Crystal, Method, "d_min(C–Ir), adsorbate C to surface Ir [Å]", "r_max(C–C), adsorbate-internal bonds [Å]"
c-CCCH₂CH₂CHCCH₂CH/Ir(211), rev-vdW-DF2, 2.00, 1.54